Computed values

| Crystal | Method | Length of the breaking Rh-C bond in the transition state [Å] | Length of the forming C-H bond in the transition state [Å] | ν‡ (magnitude of the imaginary frequency, fixed slab) [cm-1] | net adsorbate charge at the transition state from Bader analysis [e] | Change in forward activation energy on including zero-point energy [eV] |
|---|---|---|---|---|---|---|
| elementary step Rh(CH3CH(CH2)CH3)(PF3)2* + H* → Rh(PF3)2* + CH3CH(CH3)CH3* over RhAl(110) with mixed Al/Rh termination | rev-vdW-DF2 | 2.35 | 1.61 | 805 | -0.91 | 0.00 |
| surface step Rh(CH3)Cl2* + H* → RhCl2* + CH4* on the (111) face of rhodium | rev-vdW-DF2 | 2.12 | 1.67 | 702 | -0.32 | 0.03 |